DFT results

calcium indium oxide [Fd-3m], indium antisite on the calcium site (In$_\text{Ca}$) / r2SCAN with HSE06 band edges (remark: further charges may be stable) / unpaired electrons (charge +1) 0.00 / unpaired electrons (charge 0) 1
ZrOTe [P4/nmm], native zirconium interstitial (Zr$_\text{i}$) / r2SCAN+rVV10 with HSE06 band edges (remark: further charges may be stable) / unpaired electrons (charge +3) 1 / unpaired electrons (charge +2) 0.00
Au$_2$CaO$_4$ [I4$_1$/a], substitutional carbon impurity at the oxygen site (C$_\text{O}$) / r2SCAN with HSE06 band edges / unpaired electrons (charge +1) 1 / unpaired electrons (charge 0) 0.00 / unpaired electrons (charge -1) 1 / unpaired electrons (charge -2) 0.00
Y6WO12 [R-3], N on O's site, site 18f at 0.04 0.18 0.89 / r2SCAN with HSE06 band edges / unpaired electrons (charge +3) 0.00 / unpaired electrons (charge +2) 1 / unpaired electrons (charge +1) 0.00 / unpaired electrons (charge -1) 0.00